DFT results

With a mean-field microkinetic model on rev-vdW-DF2 (worse than guessing on published processes), we obtain for thermal ALD of Rh on the Rh(111) surface from alternating pulses of [RhCl(CO)2]2 and (CH3)2NNH2 (doses: 10 Pa for 2 s then 100 Pa for 10 s, with 5 s purges) (remark: this model missed its lab check; the model has no sink for the precursor's carbon, so any that stays limits growth; self-limited growth, with solid C favoured; may be a numerical spike) a net number of Rh atoms deposited per unit area per cycle at 200 °C of 4.9 atoms/nm².